- alpha-quartz SiO2 (space group P3221), C on Si's site next to Ge on Si's site, charge +1, spin 1/2, about C1 symmetry, nucleus: Si with 4 O at 1.60 to 1.66 Å, 1.66 Å from the atom with the most spin: PBEsol on HSE06 geometries (remark: the isotropic part lacks core polarization) A_iso(²⁹Si) 38.7 MHz, axial spin-dipolar term b of the ²⁹Si A-tensor (A∥ = a_iso + 2b) -0.89 MHz
- 4H-SiC (space group P63mc), Al on Si's site next to interstitial O, 4H polytype, charge 0, spin 1/2, on the quasi-cubic site of Si, about Cs symmetry, nucleus: Si with 1 O at 1.67 Å and 3 C at 1.83 to 1.85 Å, 2.63 Å from the atom with the most spin: DD-PBE0 on HSE06 geometries (remark: the isotropic part lacks core polarization) A_iso(²⁹Si) -47.2 MHz, axial spin-dipolar term b of the ²⁹Si A-tensor (A∥ = a_iso + 2b) -3.76 MHz
- beta-Si3N4 (space group P63/m, no. 176), interstitial Pt atom (Pt_i), charge +1, spin 1/2, about Ci symmetry, nucleus: Si with 4 N at 1.73 to 1.74 Å, 5.65 Å from the atom with the most spin, mean of 2 alike: DFT-HSE06 (remark: the isotropic part lacks core polarization) A_iso(²⁹Si) -0.55 MHz, axial spin-dipolar term b of the ²⁹Si A-tensor (A∥ = a_iso + 2b) -0.18 MHz
- diamond cubic Si (space group Fd-3m, no. 227), interstitial F atom paired with an interstitial O atom (F_i–O_i), charge 0, spin 1/2, about Cs symmetry, nucleus: Si with 3 Si at 2.31 to 2.33 Å and 1 F at 2.40 Å, with the most spin: DFT-HSE06 (remark: this charge is never the stable one; the isotropic part lacks core polarization) A_iso(²⁹Si) -132 MHz, axial spin-dipolar term b of the ²⁹Si A-tensor (A∥ = a_iso + 2b) -44.5 MHz